Simulation summary

Hf3S4Se2 (Cm) by HSE06 (remark: doubtful: it includes the strain energy of another functional's geometry) => energy of formation -1.68 eV per atom
PbSn (R-3m), -3% uniaxial strain along [1-100] by r²SCAN (remark: without LO-TO splitting) => top optical phonon 163 cm⁻¹
Ba<sub>2</sub>CN<sub>2</sub>Br<sub>2</sub> (#12), -1.5% biaxial strain in the (001) plane by PBEsol => volume 25.6 Å³ per atom
NaScCu<sub>2</sub>Cl<sub>6</sub> (#148) by PBEsol => bulk modulus 25 GPa
SrRh<sub>2</sub>B<sub>2</sub>N (#139) by PBEsol => resistivity times mean free path, ρλ (in the basal plane) 11.08 10⁻¹⁶ Ω m², resistivity times mean free path, ρλ (along c) 58.41 10⁻¹⁶ Ω m², Poisson's ratio (Hill average) 0.325, longitudinal speed of sound in a polycrystal 6.293 km/s, transverse speed of sound in a polycrystal 3.203 km/s, elastic Debye temperature 462.6 K
GaAl<sub>4</sub>As<sub>2</sub>Bi<sub>3</sub> (#119), on the lattice of GaAl4As2Sb3 by TM => computed smallest direct gap 0.386 eV
LaHfNi<sub>2</sub>Ge<sub>2</sub> (#164) by PBEsol => energy of formation -0.80 eV per atom
MoGeO2 (C2/m), -1% biaxial strain in the (010) plane by MGGAC => mean Fermi velocity 6.596 10⁵ m/s
SrZn<sub>2</sub>GaGe (#107) by PET-OMAD-S (machine-learned potential) (remark: without LO-TO splitting) => top optical phonon 217 cm⁻¹
Co<sub>3</sub>CuAl<sub>2</sub> (#99), +3% biaxial strain in the (001) plane by r²SCAN => lowest optical phonon at the zone centre (negative if imaginary) 136.9 cm⁻¹
Ba<sub>7</sub>SrSi<sub>16</sub> (#6) by PBEsol => mean electron mass 0.35 electron masses
Ca3AlGaAs4 (C2) by r²SCAN => energy of formation -1.09 eV per atom